{"compound": "Na8HfP4", "space_group": "Fd-3m", "method": "r2SCAN", "energy spacing of the two uppermost valence bands [eV]": 0.00}
{"compound": "RbAg2AuS2", "space_group": "C2/m", "method": "r2SCAN+rVV10", "shear elastic modulus [GPa]": 9.9, "E-modulus [GPa]": 25.2, "Poisson's ratio": 0.28, "mass density [g/cm^3]": 5.88, "bulk modulus [GPa]": 15.5, "elastic anisotropy index Aᵁ": 2.6}
{"compound": "Y3Co2Sn7", "space_group": "Cmmm", "method": "r2SCAN", "mean net atomic charge of Y from Bader analysis [e]": 1.61, "mean net atomic charge of Co from Bader analysis [e]": -0.66, "mean net atomic charge of Sn from Bader analysis [e]": -0.50}
{"compound": "La3FeC4", "space_group": "C2/m", "method": "r2SCAN", "remark": "metallic, and in good metals electrons carry most of the heat", "bulk/shear modulus ratio": 2.60, "longitudinal acoustic velocity [km s⁻¹]": 4.66, "transverse acoustic velocity [km s⁻¹]": 2.35, "mean sound velocity vm [km s⁻¹]": 2.63, "ΘD [K]": 303, "lower limit of lattice thermal conductivity [W/mK]": 0.78}
{"compound": "SrMgAgGa2", "space_group": "Imm2", "method": "r2SCAN", "zz component of the Sr electric-field-gradient tensor in its principal axis system [×10²¹ V/m²]": 3.51, "Sr-site field-gradient asymmetry parameter": 0.12, "Sr NQCC (absolute value) [MHz]": 25.9, "highest ν_NQR(Sr) [MHz]": 4.31, "zz component of the Mg electric-field-gradient tensor in its principal axis system [×10²¹ V/m²]": 0.53, "Mg-site field-gradient asymmetry parameter": 0.49}
{"compound": "YB12H12", "space_group": "C2/c", "method": "r2SCAN", "remark": "elastically unstable", "mass density [g/cm^3]": 1.49}
{"compound": "ordered IrGa0.8Al0.2", "space_group": "P4/mmm", "method": "r2SCAN", "shear elastic modulus [GPa]": 53.5, "E-modulus [GPa]": 149, "Poisson's ratio": 0.40, "mass density [g/cm^3]": 15.3, "bulk modulus [GPa]": 240, "elastic anisotropy index Aᵁ": 8.5}
{"compound": "VMnAl", "space_group": "P4/nmm", "method": "r2SCAN", "DOS(EF) [per eV per atom]": 0.60}
{"compound": "LiAgUCl6", "space_group": "P-31c", "method": "HSE06", "largest magnitude of the magnetisation integrated over one U-centred atomic sphere [μB]": 1.88}
{"compound": "CaHgSn", "space_group": "P6_3mc", "method": "r2SCAN", "NN Hg–Sn separation [angstrom]": 2.90, "NN Ca–Hg separation [angstrom]": 3.14}
{"compound": "La4Ga", "space_group": "P-421c", "method": "r2SCAN", "atomic volume [Å3/atom]": 33.6}
{"compound": "La2Cu4Zn5", "space_group": "Fmmm", "method": "r2SCAN", "La 5d PDOS per atom integrated over occupied states": 2.8, "occupied La 5d band centre relative to EF [eV]": -2.21, "La 4f PDOS per atom integrated over occupied states": 0.2, "occupied La 4f band centre relative to EF [eV]": -1.76, "Cu 3d PDOS per atom integrated over occupied states": 9.7, "occupied Cu 3d band centre relative to EF [eV]": -3.20}
{"compound": "SrCa5Zn4", "space_group": "P4/mmm", "method": "r2SCAN", "stiffness matrix element C11 [GPa]": 52.5, "stiffness matrix element C12 [GPa]": 14.0, "stiffness matrix element C13 [GPa]": 17.8, "stiffness matrix element C33 [GPa]": 47.8, "stiffness matrix element C44 [GPa]": 16.8, "stiffness matrix element C66 [GPa]": 23.8}
{"compound": "TiPd8Zn2", "space_group": "Immm", "method": "r2SCAN", "Ti 3d PDOS per atom integrated over occupied states": 2.6, "occupied Ti 3d band centre relative to EF [eV]": -2.64, "Pd 4d PDOS per atom integrated over occupied states": 9.4, "occupied Pd 4d band centre relative to EF [eV]": -2.73, "Zn 3d PDOS per atom integrated over occupied states": 10, "occupied Zn 3d band centre relative to EF [eV]": -6.99}
{"compound": "Zr2Si", "space_group": "I4/mmm", "method": "r2SCAN", "zz component of the Si electric-field-gradient tensor in its principal axis system [×10²¹ V/m²]": -0.91, "Si-site field-gradient asymmetry parameter": 0.00}
{"compound": "Cs2RbF3", "space_group": "I4/mmm", "method": "HSE06", "calculated E_gap [eV]": 7.22}
{"compound": "OsTe2", "space_group": "Pa-3", "method": "r2SCAN", "NN Os–Te separation [angstrom]": 2.67}
{"compound": "NaGdTe2", "space_group": "R-3m", "method": "r2SCAN+rVV10", "hole effective mass mh* in the (001) plane [m_e]": 0.48, "hole eff. mass (c direction) [m_e]": 2.2}
{"compound": "CoCu2", "space_group": "Cmcm", "method": "r2SCAN", "mean Bader atomic volume of cobalt [Å³]": 11.3, "mean Bader atomic volume of copper [Å³]": 11.3}
{"compound": "TiNb3", "space_group": "P4/mmm", "method": "r2SCAN", "orbital-resolved DOS at EF for Ti 3d (eV⁻¹ per Ti atom)": 1.38, "orbital-resolved DOS at EF for Nb 4d (eV⁻¹ per Nb atom)": 1.02}
{"compound": "Zr2IrGe2", "space_group": "P4/mbm", "method": "r2SCAN", "heat of formation [eV atom⁻¹]": -0.89}
{"compound": "Cs2Mn(SO4)2·6H2O", "space_group": "P2_1/c", "method": "r2SCAN+U", "pressure coefficient of the band gap dE_g/dP [meV/GPa]": -0.3, "calculated hydrostatic deformation potential of the gap (dE_g/dlnV) [eV]": 0.01, "calculated direct band gap deformation potential ∂Eg,dir/∂ln V [eV]": -0.11, "volume dependence of the magnetic moment, ∂ln m/∂ln V": 0.00, "bulk modulus [GPa]": 24.9}
{"compound": "Eu3Pd2", "space_group": "R-3", "method": "r2SCAN", "remark": "metallic, and in good metals electrons carry most of the heat", "bulk/shear modulus ratio": 2.33, "longitudinal acoustic velocity [km s⁻¹]": 2.77, "transverse acoustic velocity [km s⁻¹]": 1.45, "mean sound velocity vm [km s⁻¹]": 1.62, "ΘD [K]": 160, "lower limit of lattice thermal conductivity [W/mK]": 0.35}
{"compound": "ScCoAl3", "space_group": "Pnma", "method": "r2SCAN", "orbital-resolved DOS at EF for Sc 3d (eV⁻¹ per Sc atom)": 0.58, "orbital-resolved DOS at EF for Co 3d (eV⁻¹ per Co atom)": 0.65, "orbital-resolved DOS at EF for Al 3p (eV⁻¹ per Al atom)": 0.23}